Calculated properties

We ran r2SCAN on the (10-1) surface plane of CuNbTe2 (space group P21/m) (remark: on (10−1), O next to Nb, H to Nb and Te) and found that its barrier to splitting adsorbed H2O in r2SCAN is 1.56 eV, its barrier to splitting gaseous H2O in r2SCAN is 0.99 eV, its energy of H2O's fragments side by side in r2SCAN is 0.74 eV and its transition-state energy for splitting H2O in r2SCAN is 0.99 eV.

We ran r2SCAN on the (110) surface plane of Ta4FeSi (space group P4/mcc) (remark: on the second side of (110), next to Ta) and found that its barrier to splitting adsorbed H2O in r2SCAN is 0.18 eV and its energy of H2O's fragments side by side in r2SCAN is -3.47 eV.

We ran r2SCAN on the (130) surface plane of Ti3ZnN (space group Cmcm) (remark: on (130), O nearest to Ti, H to Zn) and found that its barrier to splitting adsorbed H2O in r2SCAN is 0.30 eV and its transition-state energy for splitting H2O in r2SCAN is -0.673 eV.

When the (111) surface of MgCu2 (space group Fd-3m) is calculated with r2SCAN (remark: on the Mg side of (111), O next to Mg, H to Cu), the barrier to splitting adsorbed H2O in r2SCAN is 0.57 eV and the transition-state energy for splitting H2O in r2SCAN is -0.192 eV.

We ran r2SCAN on the (001) surface of HfTiN2 (space group P4/mmm) (remark: on the TiN side of (001), O next to Ti, H to N and Ti) and found that its barrier to splitting adsorbed H2O in r2SCAN is 0.15 eV and its transition-state energy for splitting H2O in r2SCAN is -0.568 eV.

We ran r2SCAN on the (010) surface plane of Sc3NiGe2 (space group Pnma) (remark: on (010), O next to Sc, H to Ni and Sc) and found that its barrier to splitting adsorbed H2O in r2SCAN is 0.02 eV, its transition-state energy for splitting H2O in r2SCAN is -1.245 eV and its energy of H2O's fragments side by side in r2SCAN is -3.80 eV.

We ran r2SCAN on the (100) surface of La3Mg3Ru2 (space group C2/m) (remark: on the Mg side of (100), O next to La and Mg, H to La, Mg and Ru) and found that its barrier to splitting adsorbed H2O in r2SCAN is 0.06 eV and its transition-state energy for splitting H2O in r2SCAN is -0.565 eV.

When the (11-20) surface plane of ScGaO3 (space group P63cm) is calculated with r2SCAN (remark: on (11−20), O next to Ga, H to O), the barrier to splitting adsorbed H2O in r2SCAN is 0.41 eV and the transition-state energy for splitting H2O in r2SCAN is -0.61 eV.